NbMo (Cmm2, No. 35); DFT-r2SCAN; density of states within about 0.4 eV of the Fermi energy: 0.712 states/eV per atom